DFT results

r2SCAN+rVV10 gives the etch step (*Si)GeH2(OH) + H2O(g) → *SiH + GeH2(OH)2(g) (H2O breaking the last Ge-Si back bond) on hydrogen-terminated silicon (111) with one Si-H bond per top-layer atom (lateral cell size: 1.15 nm²) (remark: the reference surface relaxed to a lower form) a d(Si–H) of the new bond in the product of 1.50 Å.